{"compound": "aqueous [Fe(OH)3(H2O)]⁻", "system": "distorted tetrahedral, quintet", "method": "ωB97M-V/SMD//B3LYP-D4 with no outer waters", "lowest Wiberg bond order from Fe to hydroxide": 0.29, "highest Wiberg bond order from Fe to hydroxide": 0.36, "Wiberg bond order from Fe to water": 0.13}